Simulation summary

Task: estimate the PW91 result for a sheet of Nb2Mo2S5Se3 (+2% biaxial strain in its plane).
Answer: work function 5.92 eV

Task: estimate the r²SCAN result for a sheet of HfMoS4 (+0.75% in-plane biaxial strain).
Answer: work function 6.34 eV

Q: What does GGA-PBE give for a sheet of Ga2SeTe2?
A: The work function is 5.11 eV.

Q: What does r²SCAN give for a sheet of TiSnSSe3 (+1% uniaxial strain along the shortest lattice vector) (remark: doubtful)?
A: The work function is 6.09 eV.

Q: What does GGA-PBEsol give for a sheet of GeGa2Te4 (remark: doubtful)?
A: The work function is 5.06 eV.

Q: What does GGA-PBE give for a sheet of SnW2S3Se3 (remark: doubtful)?
A: The work function is 5.61 eV.

Q: What does GGA-PBEsol give for a sheet of TiVSnS6 (+1% biaxial strain in its plane)?
A: The work function is 5.89 eV.

Task: estimate the BLYP result for a sheet of Mo2ReS6.
Answer: work function 4.02 eV

Task: estimate the r²SCAN result for a sheet of WVTe4 (using the WMoTe4 cell parameters).
Answer: work function 5.00 eV

Task: estimate the GGA-PBEsol result for a sheet of ZrPtSe3Te (+2% biaxial strain in its plane).
Answer: work function 4.66 eV

Q: What does GGA-PBE give for a sheet of LuTaS2Se2?
A: The work function is 5.71 eV.

Task: estimate the rVV10 result for a sheet of FeCl2.
Answer: work function 5.75 eV

Task: estimate the DFT-LDA result for a sheet of HfTiSSe3.
Answer: work function 5.64 eV

Q: What does HSE03 give for a sheet of WSnS3Se (remark: doubtful: this k-mesh is coarse for a metal)?
A: The work function is 6.11 eV.

Q: What does revPBE give for a sheet of Pt3Te2 (-1% in-plane biaxial strain)?
A: The work function is 3.73 eV.

Q: What does r²SCAN give for a sheet of TiSe2?
A: The work function is 5.43 eV.

Q: What does GGA-PBEsol give for a sheet of HfSnS2Se2 (+6% in-plane biaxial strain) (remark: doubtful)?
A: The work function is 6.30 eV.

Q: What does GGA-PBE give for a sheet of VCrCl6 (+1.5% in-plane biaxial strain)?
A: The work function is 5.86 eV.

Task: estimate the GGA-PBEsol result for a sheet of TiSnS4 (-1.5% uniaxial strain along a shortest lattice vector).
Answer: work function 6.30 eV

Task: estimate the DFT-LDA result for a sheet of Zr2WVSe8.
Answer: work function 5.30 eV

Q: What does GGA-PBEsol give for a sheet of LaI2?
A: The work function is 3.88 eV.

Q: What does GGA-PBE give for a sheet of MoSe2 (+1.5% biaxial strain in its plane)?
A: The work function is 5.21 eV.

Q: What does PBE+D3(BJ) give for a sheet of WMo2SnTe8 (uniaxial strain εyy = +0.75%, y in-plane and ⊥ shortest lattice vector) (remark: doubtful)?
A: The work function is 4.55 eV.

Task: estimate the GGA-PBEsol result for a sheet of NbMoS4.
Answer: work function 6.05 eV

Q: What does MS2 give for a sheet of TaSSe (remark: doubtful)?
A: The work function is 5.64 eV.

Q: What does GGA-PBEsol give for a sheet of GeYSbTe4 (remark: doubtful)?
A: The work function is 5.10 eV.

Q: What does SCAN give for a sheet of ZrSnS2Se2 (remark: doubtful)?
A: The work function is 6.21 eV.

Q: What does GGA-PBE give for a sheet of NbMoTe4 (-0.5% in-plane biaxial strain)?
A: The work function is 4.77 eV.

Task: estimate the WC result for a sheet of Mn4Se3Te (-0.75% uniaxial strain along the shortest lattice vector) (remark: doubtful).
Answer: work function 4.06 eV

Q: What does GGA-PBEsol give for a sheet of ZrTiTe4?
A: The work function is 4.92 eV.

Task: estimate the HSE result for a sheet of AgGaSSe (remark: doubtful: this k-mesh is coarse for a metal).
Answer: work function 5.84 eV

Task: estimate the GGA-PBEsol result for a sheet of VS2 (-2.4% in-plane biaxial strain).
Answer: work function 5.49 eV